Calculated properties

Cu2O in Pn-3m, Pd migration by the interstitial mechanism, path: the lowest for long-range travel, charge 0
functional: DD-r²SCAN
remark: a rival form or path lies close; not checked against measurements
minimum eigenvalue of ΔP_ij = P_ij(saddle) − ⟨P_ij(ground state)⟩, averaged over orientations, P being the elastic dipole tensor (positive for expansion): -4.8 eV
ΔP_2 (ΔP_1 ≤ ΔP_2 ≤ ΔP_3), principal values of the saddle-point elastic dipole minus the orientation-averaged ground-state dipole, positive = expansive: -3.8 eV
largest principal value of the saddle-point elastic dipole tensor relative to the orientationally averaged ground-state dipole tensor (positive for lattice expansion): 2.7 eV

intermediate of the gas-phase oxidative addition Cu(hfac) + SiH2Cl2 → Cu(SiH2Cl)(hfac)Cl, singlet, with both the old and the new bonds; hfac: hexafluoroacetylacetonate
functional: ωB97X-D3(BJ)
Si–Cl distance (bond broken in the reaction): 2.10 angstrom
Si-Cl MBO (bond broken on reaction): 0.94
Cu-Si internuclear distance for the bond formed in going from reactants to products: 3.08 angstrom
MBO of the Cu–Si bond that forms in the reaction: 0.06
Cu-Cl internuclear distance for the bond formed in going from reactants to products: 2.24 angstrom
MBO of the Cu–Cl bond that forms in the reaction: 0.49

C in Fd-3m, As on C's site next to a vacancy of C, net spin 2 μB at charge +1 and 1 μB at charge 0
functional: r2SCAN
remark: such barriers missed their lab check, and real ones can be far lower
E_b,p (classical, CC diagram, q = 0 before capture): 0.13 eV

ordered Hf₀.₅Zr₀.₅O₂ in P2₁, Au_Hf center, ordered phase of the alloy
functional: r2SCAN
Bader charge of the Au atom in charge state +1: 1.68 e
Bader charge of the Au atom in charge state 0: 1.43 e
Bader charge of the Au atom in charge state -1: 1.23 e
Bader charge of the Au atom in charge state -2: 0.94 e
Bader charge of the Au atom in charge state -3: 0.43 e

NbSi2 in P6222, C40 structure, in shear on (11-20) along [0001], other stresses relaxed
functional: r2SCAN
remark: this method missed its lab check; in r2SCAN an instability sets in before the peak
ideal shear strength τ_max (first peak of true stress vs. strain): 24.0 GPa
theoretical strength as a fraction of the shear modulus (τ_th/μ): 0.165

amorphous InZnO_x (In/Zn = 2/1), In atom (bonded to 5 O at 2.08 to 2.18 Å), undefected host, quenched structure no. 6
functional: r²SCAN with semicore states
remark: such values missed their lab check, which had only other elements; a learned potential made the glass
C_Q (e²qQ/h) of ¹¹⁵In: -159 MHz

reactant complex of the gas-phase protolysis Pt(CH3)2CpF + HF → Pt(CH3)CpF2 + CH4, spin singlet
functional: ωB97X-D3(BJ)
H-C internuclear distance for the bond formed in going from reactants to products: 3.95 angstrom
MBO of the H–C bond that forms in the reaction: 0.00

low-cristobalite SiO₂(101) carrying 4.9 single (Q³) SiOH groups per 100 Å², reaction O-SnMe3* + NH3 → O-SnMe2(NH2)* + CH4 (co-reactant's ligand exchange; following O-H* + SnMe4 → O-SnMe3* + CH4; the grafted Sn is bonded to one O of the surface), cell area 1.63 nm²
functional: transition-state theory on HSE06-D3(BJ)//r²SCAN+rVV10 with a CCSD(T) cluster correction
remark: r2SCAN+rVV10 missed its lab check on barriers; a higher saddle may lie on the way
log10 of the gas-surface reaction rate per available site (s⁻¹) at a reactant partial pressure of 1 Torr and 100 °C: -15.2
log10 of the gas-surface reaction rate per available site (s⁻¹) at a reactant partial pressure of 1 Torr and 200 °C: -11.7
log10 of the gas-surface reaction rate per available site (s⁻¹) at a reactant partial pressure of 1 Torr and 300 °C: -9.3
log10 of the gas-surface reaction rate per available site (s⁻¹) at a reactant partial pressure of 1 Torr and 400 °C: -7.7
common logarithm of the rate coefficient in s⁻¹ for reaction from the adsorbed state at T = 100 °C: -12.5
common logarithm of the rate coefficient in s⁻¹ for reaction from the adsorbed state at T = 200 °C: -7.4